amorphous SiO$_2$ with 4.1 OH/nm², band of the O-H stretch of OH bonded to Si (one mode per cell) at the reacting site after the step O-H* + O-SiMe2(NMe2)* → (O)2SiMe2* + HNMe2 (earlier: SiMe2(NMe2)2 binds at O-H and loses NMe2 as HNMe2), A$_{cell}$ = 1.5 nm²
functional: rev-vdW-DF2
remark: such values missed their lab check in r2SCAN+rVV10; one small patch, and a learned potential made the glass; the product may have lower forms
band position (harmonic approximation): 3715 cm^-1